DFT results

## SnGe₃O₈ (P2, monoclinic)
DFT-PBEsol results
average distance d_avg from Sn to the 6 nearest atoms: 2.050 Å
average distance d_avg from Ge to the 6 nearest atoms: 1.915 Å